Simulation summary

1. MoW$_2$Re [Ama2]: DFT-PBEsol mean Mo–neighbor distance (14 nearest neighbors) 2.899 Å